DFT-PBE predicts that 2H-BaMnO3 (space group P63/mmc) has a calculated energy gap of 0.31 eV. DFT-r2SCAN predicts that CdHgSSe (space group R3m) (-3% biaxial strain in the (0001) plane) has a calculated direct band gap of 0.201 eV. PET-OMat-S+D3(BJ) (machine-learned potential) predicts that Ga₃NSe₃ (space group P6̄2m, hexagonal) has a ΔEf of -0.19 eV atom⁻¹. MACE-MPA-0 (machine-learned potential) gives CuSnO₂ (space group P4/nmm, tetragonal) a G_Hill of 20.44 GPa, a Hill Young's modulus EH of 54.84 GPa, an elastic modulus C11 of 136.0 GPa, an elastic modulus C12 of 85.51 GPa, an elastic modulus C13 of 37.18 GPa and an elastic modulus C33 of 45.25 GPa. DFT (LDA) gives CoNi₃Cu₂Sn₆ (space group P3̄m1, trigonal) a calculated energy gap of 0.00 eV. DFT-PBE predicts that CrCo3Si4 (space group R3) has a near-Fermi-level density of states (DOS, window half-width ≈ 0.2 eV) of 0.848 states/eV per atom, a spin polarization ratio near the Fermi energy of -11.26 % and a maximum atom-resolved spin moment of 0.280 Bohr magnetons. DFT-PBE predicts that ordered Ba₀.₅Sr₀.₅HfO₃ (space group P4/mmm, tetragonal) has a lowest ω_opt(Γ) (< 0 if imaginary) of 40.61 cm^-1. DFT-r2SCAN gives AgFeMnO4 (space group Pnma) a maximum atom-resolved spin moment of 3.880 Bohr magnetons. DFT-PBEsol gives ordered In₀.₅Ga₀.₅P₀.₅Sb₀.₅ (space group Pmm2, orthorhombic) (in the unit cell of InGaAsSb) a K0 of 44 GPa. DFT-r2SCAN predicts that Sr3VMoO7 (space group I4mm) (remark: doubtful: it includes the strain energy of another functional's geometry) has a ΔEf of -2.92 eV atom⁻¹. DFT-r2SCAN gives SnGeSi (space group P3m1, trigonal) ([112̄0] axis strained by -3%, remaining dimensions unchanged) a near-Fermi-level density of states (DOS, window half-width ≈ 0.2 eV) of 0.023 states/eV per atom, an E_strain of 9.598 meV atom⁻¹ and a uniaxial stress (tension positive) of -4.108 GPa. DFT-PBEsol predicts that Rb2Cu2Cl3Br3 (space group Cm) (+1% uniaxial strain along [100]) has a maximum distance from Cl to its first-shell neighbors of 2.493 angstrom. r²SCAN+D3(BJ) predicts that SnSeS (space group P1) (+1% biaxial strain in the (001) plane, other dimensions held) has a calculated direct band gap of 1.238 eV. DFT-PBE gives Pd₈PI (space group P4̄, tetragonal) (uniaxial [110] strain of -1%) a near-Fermi-level density of states (DOS, window half-width ≈ 0.2 eV) of 0.468 states/eV per atom, an E_strain of 0.539 meV atom⁻¹ and a uniaxial stress (tension positive) of -1.057 GPa. MACE-MPA-0 (machine-learned potential) gives Fe₂CoNi (space group P4/mmm, tetragonal) (ε_biax = -0.5% in the (001) plane) a cell volume per atom of 11.7 Å^3/atom. HSEsol predicts that a two-dimensional crystal of GeSe (in the unit cell of GeS) has a calculated energy gap of 0.36 eV.